## H2CuSe2O6 (P21/c), Li substituting for Cu, 1 in 4
LC-ωPBE results
remark: not the ground state
theoretical energy separation between the highest filled and lowest empty states: 3.619 eV
net magnetic moment of the simulation cell (spin only): 4 μB
highest spin moment of any atom: 0.767 μB

## S2 Se4 Sn3 (P-3m1, no. 164), chlorine dopant on a sulfur site (Cl(S)), 1 in every 8 substituted
rev-vdW-DF2 results
theoretical energy separation between the highest filled and lowest empty states: 0.000 eV

## ordered SnSe0.25Te0.75 (P2/c, no. 13), arsenic dopant on a selenium site (As(Se)), 1 in every 4 substituted
optB88-vdW results
theoretical energy separation between the highest filled and lowest empty states: 0.000 eV

## Pb4Cd2Sn2AsTe7 (P1), close pair
HSE06 hybrid DFT results
theoretical energy separation between the highest filled and lowest empty states: 0.000 eV

## rock-salt SnSe (Fm-3m)
rev-vdW-DF2 results
theoretical energy separation between the highest filled and lowest empty states: 0.018 eV

## Pb3S2Se (Cm), P substituting for Se (site 2 of 2), 1 in 6
DFT (PBEsol) results
theoretical energy separation between the highest filled and lowest empty states: 0.000 eV

## Al7 As1 Ga1 N7 (Pm, no. 6), indium dopant on an aluminum site (In(Al)) (site 1 of 7), 1 in every 14 substituted
WC results
theoretical energy separation between the highest filled and lowest empty states: 0.000 eV

## ordered Sn0.25Si0.25Ge0.5 (C222, no. 21), lead dopant on a silicon site (Pb(Si)) (site 2 of 2), 8.33% Pb doping
BEEF-vdW results
theoretical energy separation between the highest filled and lowest empty states: 0.136 eV

## Ba2 Bi2 Zn1 (Cmc21, no. 36)
r²SCAN+D3(BJ) results
theoretical energy separation between the highest filled and lowest empty states: 0.162 eV

## As2 Te3 (P-1, no. 2)
rVV10 results
theoretical energy separation between the highest filled and lowest empty states: 0.113 eV

## Cl6 K1 Na2 Y1 (R3, no. 146), selenium dopant on a chlorine site (Se(Cl)) (site 1 of 2), 1 in every 18 substituted
RS-DDH results
theoretical energy separation between the highest filled and lowest empty states: 3.839 eV
net magnetic moment of the simulation cell (spin only): 1 μB
highest spin moment of any atom: 0.720 μB

## ordered Ga0.5Al0.5N (P3m1, no. 156), silicon dopant on a nitrogen site (Si(N)) (site 7 of 8), 12.5% Si doping
optB88-vdW results
theoretical energy separation between the highest filled and lowest empty states: 0.000 eV

## C3 N1 (Cmmm, no. 65), sulfur dopant on a nitrogen site (S(N)), 12.5% S doping
HSE06+D3(BJ) results
remark: doubtful: the moment doesn't fit the electron count, so bands are partly filled on this k-mesh
theoretical energy separation between the highest filled and lowest empty states: 0.000 eV
net magnetic moment of the simulation cell (spin only): 0.500 μB
highest spin moment of any atom: 0.441 μB

## Cd5 S8 Se2 Zn5 (Cm, no. 8), neutral zinc monovacancy (V(Zn)) (site 2 of 5), simulation box of 40 atoms
B1WC results
remark: doubtful: the moment doesn't fit the electron count, so bands are partly filled on this k-mesh
theoretical energy separation between the highest filled and lowest empty states: 0.000 eV
net magnetic moment of the simulation cell (spin only): 0.994 μB
highest spin moment of any atom: 0.253 μB

## roquesite (CuInS2), palladium dopant on an indium site (Pd(In)), 1 in every 8 substituted
r²SCAN+rVV10 results
theoretical energy separation between the highest filled and lowest empty states: 0.000 eV

## chalcopyrite ZnSnP2 (I-42d), Rh substituting for Zn, 1 in 10
DFT-LDA results
theoretical energy separation between the highest filled and lowest empty states: 0.000 eV

## sphalerite ZnTe, tungsten dopant on a zinc site (W(Zn)), 1 in every 16 substituted
MN15 results
theoretical energy separation between the highest filled and lowest empty states: 2.334 eV

## Ga4 In1 Te7 (Pmn21, no. 31)
HSE06 hybrid DFT results
remark: doubtful: a missing or small moment may come from starting with too little spin, or none
theoretical energy separation between the highest filled and lowest empty states: 0.000 eV

## Ga1 In1 Li2 Te4 (I-4, no. 82), neutral gallium antisite on the lithium site (Ga(Li)) (site 2 of 2), simulation box of 40 atoms
DSH results
theoretical energy separation between the highest filled and lowest empty states: 1.571 eV

## Rb2 S4 Sn1 Th1 (P2/m, no. 10), neutral tin monovacancy (V(Sn)), simulation box of 32 atoms
HSE06 hybrid DFT results
theoretical energy separation between the highest filled and lowest empty states: 1.312 eV

## In7GaAs8 (P2), Ge substituting for As (site 4 of 4), 1 in 16
optB88-vdW results
theoretical energy separation between the highest filled and lowest empty states: 0.000 eV

## CdCrF6 (R-3), Bi substituting for Cd, 1 in 4
PBE0 results
theoretical energy separation between the highest filled and lowest empty states: 0.000 eV
net magnetic moment of the simulation cell (spin only): 9 μB
highest spin moment of any atom: 2.291 μB

## stannite Cu2HgGeTe4 (I-42m, no. 121), neutral interstitial hydrogen (H(i)), simulation box of 32 atoms
HSE06 hybrid DFT results
theoretical energy separation between the highest filled and lowest empty states: 0.000 eV

## Al2 C1 Ta3 (P4132, no. 213), boron dopant on a carbon site (B(C)), 1 in every 4 substituted
WC results
theoretical energy separation between the highest filled and lowest empty states: 0.000 eV

## Hg1 Na1 Pb1 Sb1 (F-43m, no. 216), bismuth dopant on a lead site (Bi(Pb)), 12.5% Bi doping
r2SCAN meta-GGA results
theoretical energy separation between the highest filled and lowest empty states: 0.000 eV

## pseudobrookite-type FeTi2O5, nitrogen dopant on an oxygen site (N(O)) (next to 1 Fe and 3 Ti), 1 in every 30 substituted
HISS results
theoretical energy separation between the highest filled and lowest empty states: 0.458 eV
net magnetic moment of the simulation cell (spin only): 25 μB
highest spin moment of any atom: 3.910 μB

## 2H-AgAlO2, iron dopant on a silver site (Fe(Ag)), 1 in every 8 substituted
DFT (PBEsol) results
theoretical energy separation between the highest filled and lowest empty states: 0.000 eV

## In4AlP2As3 (P1), neutral Al-on-As antisite (next to 2 Al and 2 In), 30-atom cell
TASK results
theoretical energy separation between the highest filled and lowest empty states: 0.000 eV

## Mg3 Pb4 S7 (R-3m, no. 166), neutral sulfur monovacancy (V(S)) (site 4 of 4), simulation box of 42 atoms
HSE06 hybrid DFT results
theoretical energy separation between the highest filled and lowest empty states: 0.000 eV

## ordered WSe1.5Te0.5 (P-6m2, no. 187), neutral tungsten monovacancy (V(W)) (site 1 of 3), simulation box of 36 atoms
M11 results
remark: doubtful: the moment doesn't fit the electron count, so bands are partly filled on this k-mesh
theoretical energy separation between the highest filled and lowest empty states: 0.000 eV
net magnetic moment of the simulation cell (spin only): 1.778 μB
highest spin moment of any atom: 0.408 μB

## α-SnS (Pnma), C substituting for S, 1 in 16
DFT (PBEsol) results
remark: doubtful: it relaxed to a cell whose proportions differ from the given one's by over 8%
theoretical energy separation between the highest filled and lowest empty states: 0.000 eV

## Ga2 In3 P2 Sb3 (Cm, no. 8), neutral gallium monovacancy (V(Ga)) (next to 4 Sb), simulation box of 30 atoms
AM05 results
theoretical energy separation between the highest filled and lowest empty states: 0.000 eV